{"compound": "loss of one H atom from adsorbed Ir(CH2CHCH2)(CO)3 to the Ir(211) surface, leaving Ir(CH2CCH2)(CO)3* and H*, at a NH precoverage of 7.7 per nm²", "system": "1.82 nm² cell", "method": "harmonic transition-state theory on optB88-vdW//rev-vdW-DF2", "remark": "the same calculation in rev-vdW-DF2 missed its lab check on clean surfaces' barriers; the barrier may be far too high, as the path may not begin at the reactant's lowest pose; may be too fast, as any rise to the separated fragments isn't counted", "log10(reaction probability per collision from the gas) at 300 °C, site blocking by the layer ignored": 0.0}